* GaAlPSb (P-4m2), at 3 GPa: HSE06 hybrid DFT calculated smallest direct gap 1.056 eV
* Ni6In2N (Fm-3m): DFT (PBEsol) resistivity at 300 K 14.3 μΩ cm
* Nb8Sn intermetallic (Fmmm): DFT (PBEsol) (remark: without LO-TO splitting) highest zone-center phonon frequency 215 cm⁻¹
* F6NO2Pt (Cmmm), pressure: 6 GPa: r2SCAN meta-GGA density of states within about 0.2 eV of the Fermi level 0.507 states/eV per atom, spin polarisation near the Fermi level -92.78 %, largest spin moment on one atom 0.406 μB
* B4PAsSb2 (Pmm2), at 6 GPa: DFT (PBEsol) volume 14.5 Å³ per atom
* Al3GaSb2Bi2 (Fmm2): CAM-B3LYP+SOC calculated smallest direct gap 2.390 eV
* cadmium zinc sulfide Cd2ZnS3 (Cmc21): PET-OMat-S (machine-learned potential) mean lattice thermal conductivity at 300 K 7.756 W/(m K), mean lattice thermal conductivity at 300 K with a single isotope of each element 8.038 W/(m K)
* Ga4PAs2Sb (I-4): r2SCAN meta-GGA calculated band gap 0.85 eV
* beta-silicon nitride: r2SCAN meta-GGA lattice constant a 7.606 Å, lattice constant c 2.906 Å, density 3.201 g/cm³, mean distance to the nearest neighbour 1.732 Å [lab value: a = 7.586, c = 2.902 Å (β), density 3170 kg/m³, or 3.17 g/cm³ (β)]
* KAg2PSe4 (I-42m): HSEsol calculated smallest direct gap 1.839 eV
* GeH6K2O6 (R-3): TASK (remark: doubtful) hole mass (harmonic mean over directions) 6.269 m_e
* AgTlSe (Pnma), -2.4% biaxial strain in the (010) plane: DFT (PBEsol) (remark: without LO-TO splitting) highest zone-center phonon frequency 166 cm⁻¹
* GeRu2O6 (P-31m), on the lattice of PbRu2O6: PBEsol+DMFT calculated band gap 0.00 eV
* ordered SrRu2Si1.5Ge0.5 (Amm2), pressure: 2.5 GPa: r2SCAN meta-GGA density of states within about 0.2 eV of the Fermi level 0.357 states/eV per atom
* ordered Ba0.5Sr0.5CuSF (P4mm), +3.6% [110]/[001] shear strain: r2SCAN+D4 energy relative to the unstrained cell 2.959 meV/atom, shear stress 1.493 GPa
* Rh5Sn intermetallic (Cmmm): HSE12 density of states within about 0.2 eV of the Fermi level 0.582 states/eV per atom
* niobium (Nb): DFT (PBEsol) bulk modulus 181 GPa [lab value: bulk modulus 171.8 GPa (single crystal, from measured elastic constants)]
* MgAg2Sn intermetallic (P4/mmm): LAK volume 21.0 Å³ per atom
* beryllium manganese telluride BeMn3Te4 (Cm): DFT (PBEsol) transverse speed of sound in a polycrystal 1.564 km/s, elastic Debye temperature 174.9 K
* ClF2Rb (C2/m): r2SCAN meta-GGA bulk modulus 12 GPa
* Al2Mg2S2Se3 (P-3m1): HSE06+D3 calculated smallest direct gap 2.466 eV
* lanthanum yttrium tantalum oxide LaY4Ta2O12 (Cm): DFT (PBEsol) volume 13.6 Å³ per atom
* GeTiO4 (P21/c): WC (remark: doubtful: it includes the strain energy of another functional's geometry) formation energy -2.38 eV per atom
* chalcopyrite silver aluminum sulfide, (110) biaxial strain, ε = +2.4%: r2SCAN meta-GGA energy relative to the unstrained cell 7.996 meV/atom, mean in-plane stress, positive in tension 2.543 GPa
* ordered Ba0.2Ca0.8Te (C2/m), -4.5% equibiaxial strain in (001), other strain components zero: HSE06 hybrid DFT calculated band gap 1.75 eV
* RbNa2AuO2 (Pnnm): HSE06 hybrid DFT lowest optical phonon at the zone centre (negative if imaginary) 40.11 cm⁻¹
* yttrium magnesium boride YMgB4 (P6/mmm), 2/2 superlattice: PET-OMAD-S (machine-learned potential) formation energy -0.35 eV per atom
* ScCuAg2 (P4mm): DFT (PBEsol) volume 16.6 Å³ per atom
* barium scandium sodium oxide Ba2ScNaO4 (P4/mmm): r2SCAN+D3(BJ)-ATM (remark: doubtful) mean electronic relative permittivity 4.200, long-wavelength refractive index (mean over directions) 2.049
* In3GaS4Te2 (Cm): r2SCAN meta-GGA (remark: doubtful) hole mass (harmonic mean over directions) 2.199 m_e
* Ta2P3 (P-6m2): PET-MAD-S 1.6 (machine-learned potential) (remark: without LO-TO splitting) highest zone-center phonon frequency 536 cm⁻¹
* ordered Hg0.5Zn0.5S0.5Se0.5 (R3m): PET-MAD-S 1.6 (machine-learned potential) bulk modulus 57 GPa